Calculated properties

## VCo3Pd2 (P-62m)
DFT (r2SCAN) results
enthalpy of formation: 0.0 eV/atom

## MoRuAs2 (P2_1)
r2SCAN+rVV10 results
net spin moment: 0.0 μB per atom